Computed values

When Bi$_2$Po$_3$ (R$\bar{3}$m) is calculated with rev-vdW-DF2, the magnetic moment is 0.00 μB/atom.
We ran r2SCAN+U on RhCoBa$_2$O$_6$ (Fm$\bar{3}$m) and found that its magnetic moment is 0.60 μB/atom.
We ran DFT (r2SCAN) on Cs$_2$LiMnC$_6$N$_6$ (Fm$\bar{3}$m) and found that its magnetic moment is 0.00 μB/atom.
When SnVNi$_2$ (I4/mmm) is calculated with DFT (r2SCAN), the magnetic moment is 0.00 μB/atom.
When Zr$_2$RhSe$_6$ (P$\bar{3}$1m) is calculated with DFT (r2SCAN), the magnetic moment is 0.00 μB/atom.
When Cu2SO4 (Fddd) is calculated with DFT (PBE), the magnetic moment is 0.00 μB/atom.
We ran r2SCAN+rVV10 on YMn2O5(OH) (Cm) and found that its magnetic moment is 0.00 μB/atom.
We ran DFT (PBE) on zircon-type CrLuO$_4$ and found that its magnetic moment is 0.17 μB/atom.
We ran r2SCAN+rVV10 on SnTl$_2$Te$_2$ (P$\bar{3}$m1) and found that its magnetic moment is 0.00 μB/atom.
We ran DFT (r2SCAN) on Ta$_2$NaRbO$_6$ (P4/mmm) and found that its magnetic moment is 0.00 μB/atom.
When Cu$_2$Sr$_2$O$_5$ (P4/mmm) is calculated with DFT (PBEsol), the magnetic moment is 0.06 μB/atom.
When BaSbO3 (Fm-3m) is calculated with r2SCANh, the magnetic moment is 0.00 μB/atom.
We ran hybrid DFT (HSE06) on AlAgS$_2$ (P$\bar{4}$m2) and found that its magnetic moment is 0.00 μB/atom.
We ran DFT (r2SCAN) on MgAu2 (Cmmm) and found that its magnetic moment is 0.00 μB/atom.
When Al$_2$MgS$_4$ (R$\bar{3}$m) is calculated with r2SCAN+rVV10, the magnetic moment is 0.00 μB/atom.
When MnPt (I41/amd) is calculated with DFT (PBE), the magnetic moment is 0.00 μB/atom.
We ran DFT (r2SCAN) on V$_4$NbC$_4$ (I4/m) and found that its magnetic moment is 0.00 μB/atom.
When AuCs$_2$As (Cmcm) is calculated with r2SCAN+rVV10, the magnetic moment is 0.00 μB/atom.
We ran r2SCAN+D4 on SiBr$_2$Cl (C2/m) and found that its magnetic moment is 0.00 μB/atom.
We ran DFT (r2SCAN) on CaB$_2$O$_4$ (P2$_1$) and found that its magnetic moment is 0.00 μB/atom.
We ran DFT (r2SCAN) on In$_5$Sc (Fmmm) and found that its magnetic moment is 0.00 μB/atom.
We ran r2SCAN+rVV10 on WTiC$_2$ (R$\bar{3}$m) and found that its magnetic moment is 0.00 μB/atom.
We ran r2SCAN+rVV10 on wurtzite BeO (P63mc) and found that its magnetic moment is 0.00 μB/atom.
We ran DFT (r2SCAN) on W$_2$YLiO$_8$ (P2/c) and found that its magnetic moment is 0.00 μB/atom.